Computed values

HSE06 run on monoclinic HfO2 (P21/c, no. 14), F replacing O next to Sr replacing Hf, charge 0, spin 1/2, on the O site with 3 Hf at a mean 2.08 Å, about C1 symmetry, nucleus: Hf with 7 O at 2.02 to 2.43 Å, 2.03 Å from the atom with the most spin (remark: this charge is never the stable one; the isotropic part lacks core polarization) finished: isotropic ¹⁷⁷Hf hyperfine coupling a = -24.6 MHz, axial ¹⁷⁷Hf hyperfine coupling b (A∥ = a + 2b) = -0.93 MHz
transition-state theory on PBEsol with r²SCAN+rVV10's prefactor run on single Al adatom on 1.5% biaxially tensile-strained Cu(110) (remark: not checked against measurements; the prefactor is assumed, and may be tenfold off) finished: rate per path of exchange with a surface atom (25 °C) = 5.9e+08 s⁻¹, rate per path of exchange with a surface atom (100 °C) = 3.4e+09 s⁻¹, rate per path of exchange with a surface atom (250 °C) = 2.4e+10 s⁻¹, rate per path of exchange with a surface atom (400 °C) = 7.3e+10 s⁻¹